DFT results

amorphous InGaZnO4 quenched at 3 K/ps, O atom (bonded to 1 In and 4 Zn; 3.44 Å from the defect) at an O vacancy holding one H (charge +1; as H on metal; the missing O was bonded to 2 In and 1 Zn; nearest metals Zn at 1.8 Å, In at 2.1 Å, In at 2.1 Å, Ga at 3.3 Å and Zn at 3.5 Å) / DFT (r2SCAN) (remark: such values missed their lab check; a learned potential made the glass) / quadrupole coupling C_Q of ¹⁷O -2.33 MHz / field-gradient asymmetry η 0.69